First-principles data

formula & symmetry & system & functional & remark & result \\
\hline
HfSiO4 & I41/amd & Ge on Hf's site, charge -1, spin 1/2, about C2v symmetry, nucleus: O with 1 Si at 1.62 Å, 1 Ge at 2.17 Å and 1 Hf at 2.18 Å, 2.17 Å from the atom with the most spin, mean of 2 alike & HSE06 hybrid DFT & this charge is never the stable one & local p-channel spin population (PAW-sphere projection) 0.062 electrons \\
hydrogen–nitrogen-vacancy complex in the vicinity of the Si(001)–Si$_3$N$_4$ interface & - & 0.1 Å from interface 1 on the Si side & TASK & one site in one model; shallow levels aren't counted; includes a wider rearrangement of the stack & charge state stable for all Fermi levels in the Si band gap 0.00 e \\
clean GaN(10-10) & - & C atom (in CH3; bonded to 3 H, and to N of the surface) of reacted InMe3 (split into CH3In (on Ga and N), CH3 (on N) and CH3 (on Ga)), coverage 1.01 × 10¹⁴ cm⁻² & PBEsol ΔSCF on r²SCAN+rVV10 geometries & its lab check passed, but had no case like this; other products may be lower & E$_B$(C 1s) (adsorbate-free surface E$_{vac}$ = 0, calibrated to one experimental line) 290.69 eV \\
gas-phase reaction MoO2Br2 + Si(OCH3)(OSiH3)3 → MoO(OSi(OSiH3)3)(CH3O)Br2 & - & second reactant: a molecular model of a methoxy group; surface modeled: silica & PBE0-D3(BJ)//ωB97X-D3(BJ) & not checked against measurements & 298 K reaction enthalpy -61.6 kJ/mol \\
Ti$_2$Rh & I4/mmm & - & RPBE + Boltzmann transport & the same calculation in r2SCAN missed its lab check & electrical resistivity due to phonon scattering at 295 K, current along a 9.58 μΩ cm; ρ$_{ph}$ along the c axis at 295 K 17.5 μΩ cm; direction-averaged phonon-limited resistivity at 295 K 11.3 μΩ cm \\
gas-phase reaction Ta(OH)3 → Ta(OH)2 + OH & - & - & PBE0-D3(BJ) & not checked against measurements; a ground state's spin is unsure & DH_298 (bond dissociation enthalpy) 505.3 kJ/mol; reaction entropy ΔS$_r$ (298 K, 1 bar) 136 J/(mol K) \\
bare Ru(0001) & - & band of the umbrella of CH3 bonded to Ru and Si (2 modes per cell) at the reacting site before the step Cl* + SiMe3* → SiMe3Cl (earlier: SiMe3Cl dissociates at its bond to Cl), 1.0 nm² cell & r²SCAN+rVV10 & not checked against measurements & infrared band strength per cell for out-of-plane polarisation 0.8 km/mol \\
the asymmetric 41.0° grain boundary (1 -11 7)/(3 -3 1) (Σ57) in fcc Rh & - & - & r2SCAN meta-GGA & not checked against measurements & grain boundary energy 1.56 J m⁻² \\
amorphous Si$_2$N$_2$O with NH$_2$, OH and NH surface densities of 1.7, 3.4 and 3.4 nm⁻², respectively & - & etch step (*NH)2(*O)Si(OH) + HF(g) → (*NH)2(*O)SiF + H2O(g) (HF replacing OH), cleavage of the 1.62 Å bond of the Si initially coordinated by O at 1.62 and 1.66 Å and N at 1.70 and 1.73 Å, cell area 1.18 nm² & r²SCAN+rVV10 & one patch of a glass that a learned potential made; one site of one small amorphous model; the surface is metastable, as it has a lower form & calculated electronic band gap of the thin slab prior to the step, with surface states included 4.44 eV \\
4H-SiC & P63mc & O on C's site next to interstitial O, 4H polytype, charge 0, C1 but nearly Cs symmetry, local vibrational mode: the 2nd highest of 3, an asymmetric Si-O-Si stretch & r2SCAN meta-GGA & - & KE(O)/KE(mode) for one of the defect's two O atoms 0.76; squared amplitude of the normalized mass-weighted eigenvector on a Si atom 1.61 Å from the defect O 0.09; squared amplitude of the normalized mass-weighted eigenvector on a Si atom 1.62 Å from the defect O 0.08; tilt of the oscillation direction away from the c-axis for one of the two O atoms of the defect complex 36 deg \\
freestanding (101)-oriented tetragonal HfO$_2$ (P42/nmc) thin film with a thickness of 5 cation layers & - & top and bottom surfaces each with 5 H$_2$O added per 45 Å², Miller indices of the 3.6 × 3.6 × 5.2 Å cell & PBEsol on r²SCAN+rVV10 geometries & not checked against measurements; it may have no barrier to the lower form; only metastable & E − E$_{ref}$ (ref.: bulk monoclinic P21/c with isolated H$_2$O at 0 K) -51.0 meV per cation \\
reactant complex (RC) of the protolysis AlF$_3$(g) + H$_2$O$_2$(g) → Al(OOH)F$_2$(g) + HF(g) & - & S = 0 & ωB97X-D3(BJ) & - & H-F bond distance (bond that forms during the reaction) 1.85 Å; MBO of the H–F bond that forms in the reaction 0.06 \\
asymmetric (-9 3 4)/(-5 -1 20) grain boundary with a misorientation of 60° in C11b WSi$_2$ & - & - & PBEsol + Landauer transport & the same calculation in r2SCAN missed its lab check on pure metals' clean boundaries; a form of nearly equal energy has another resistance; sensitive to the cell, as the crystal has few channels & Sharvin-corrected specific resistance 14.2 fΩ m²; electron reflection coefficient R (mean), (-9 3 4) side incidence 66.0 %; electron reflection coefficient R (mean), (-5 -1 20) side incidence 71.6 %; Landauer–Büttiker conductance per unit area 0.04858 ×10¹⁵ S/m² \\
a-InGaZnO (In:Ga:Zn = 2:1:2) & - & Zn atom (bonded to 4 O at 1.91 to 2.00 Å), non-defective cell, melt-quench realization 1 & LAK on r²SCAN geometries & such values missed their lab check; a learned potential made the glass & nuclear quadrupole coupling constant C_Q of ⁶⁷Zn -18.2 MHz \\
the gas-phase ion-pair formation e⁻ + AsFCl → AsCl⁺ + F⁻ + e⁻ & - & - & r²SCAN-D4//ωB97X-D3(BJ) & not checked against measurements & thermochemical threshold at 0 K 10.16 eV \\
Si(110) surface with each topmost Si atom capped by one hydrogen atom & - & reaction Si-H* + PH3 → Si-PH2* + H2, lateral cell area: 1.25 nm² & optB88-vdW//r²SCAN+rVV10 & not checked against measurements & reaction energy with the products still adsorbed, referenced to the separated reactants -0.27 eV; E(separated products) − E(separated reactants) -0.21 eV; by-product desorption energy 0.06 eV \\
excess Cu atom in non-crystalline MgAl$_2$O$_4$ & - & q = +2, E$_F$ = E$_g$/2 above the VBM, average of the lowest-energy sites of all cells & r²SCAN+rVV10 on r²SCAN geometries & not checked against measurements; a learned potential made the glass & heat of solution relative to bulk Cu 2.60 eV; E$_{sol}$ vs. isolated Cu atom -1.54 eV \\
a 3-atom W cluster on bare α-MoO3(010) & - & - & r²SCAN+rVV10 & this method missed its lab check; reactions weren't searched for, so a lower one may exist & ΔE (surface-bond-breaking vs lowest-energy intact configuration) -0.14 eV \\
aqueous [Y(C4H4O6)(H2O)5]⁺ & - & dodecahedral, singlet, ligand bound by 1 alcohol OH and 2 carboxyl O, protonated at alcohol O and coordinated alcohol O; ligand, in any protonation state: L-tartrate & B3LYP-D4/C-PCM with 12 explicit outer waters & - & Y–O(ligand carboxyl) bond distance (mean) 2.341 Å; mean bond length from Y to the ligand's alcohol OH 2.458 Å; ⟨r(Y–OH2)⟩ 2.404 Å; number of hydrogen bonds donated to outer-sphere water molecules 8; number of solute–outer water hydrogen bonds with the solute as acceptor 4 \\
CaRu$_2$P$_2$ & I4/mmm & structure optimized with r2SCAN & LAK & - & mean Fermi velocity v$_F$ 6.83 ×10⁵ m/s \\
the reaction Ru(tmm)(CO)3* → Ru(CH2C(CH)CH2)(CO)3* + H* on Ru/Si-terminated CsCl-type RuSi(110) & - & tmm: trimethylenemethane & rev-vdW-DF2 & the barrier may be too low, as DFT didn't follow the whole path & d(C–H) at the transition state for the bond being cleaved 1.82 Å; magnitude of the imaginary frequency at the transition state in the rigid-slab approximation 557 cm^-1; Q$_{ads}$^TS (Bader, net) -0.29 e; ZPE correction to the forward barrier -0.18 eV \\
β-Ga$_2$O$_3$ & C2/m & Si–O defect pair (Si$_\text{Ga}$–O$_\text{i}$), charge 0, spin 1/2, on the Ga site with 4 O at a mean 1.84 Å, about C1 symmetry, nucleus: Si with 5 O at 1.69 to 1.76 Å, part of the defect, 1.7 Å from the atom with the most spin & PBEsol on HSE06 geometries & this charge is never the stable one & spin-up minus spin-down electron count in the atom's Voronoi cell -0.009 electrons \\
first intermediate in the aqueous cleavage of the Si-O bond of Si(OH)3-OHf(OH)3 (a cluster model of a silicate of Hf) by acid hydrolysis with H3O⁺ & - & 3 further explicit waters, etchant at 1 mol/L, associative path; at this point: adduct & B3LYP-D4/C-PCM & - & d(Si–O) for the bond to the leaving group 1.712 Å \\
the aqueous cleavage of the Si-O bond of Si(OSi(OH)3)(OH)2-OSi(OH)3 (a cluster model of SiO2) by HF2⁻ & - & 3 further explicit waters, etchant at 1 mol/L, associative path & r²SCAN-D4/SMD//B3LYP-D4 & this method missed its lab check; in ωB97M-V/SMD it lies below a neighboring minimum, so is no barrier from that side & relative Gibbs energy of TS2 (hydrogen transfer, 25 °C, separated reactants as zero) 7.5 kJ/mol \\